GGA-PBEsol gives MgCaLi2I6 [R3] a bulk modulus B_0 of 22 GPa.